Simulation summary

calcium zirconium trioxide (CaZrO3) (P4mm) by AM05 → computed E_g 3.45 eV
GeSi2O6 (C2), biaxially strained by +1.5% in the (010) plane by GW (G0W0 from PBE) → computed E_g 7.37 eV
Mn4Se3Te, sheet, -0.75% uniaxial strain along a shortest lattice vector by PBEsol → computed E_g 0.00 eV
LaLuAl2O6 (I-42m), biaxially strained by +3% in the (001) plane by mBJ → computed E_g 4.73 eV